Simulation summary

## rutile germania, technetium atom occupying a germanium lattice site, charge +2, spin 1/2, about D2h symmetry, nucleus: Tc with 6 O at 1.88 Å, part of the defect and with the most spin
DD-PBE0 on HSE06 geometries results
remark: transition-metal guests' couplings missed their lab check; the orbital term is left out, and may be large
isotropic ⁹⁹Tc hyperfine coupling a: -269 MHz
technetium-99 anisotropic hyperfine coupling b (A∥ = a + 2b): -136 MHz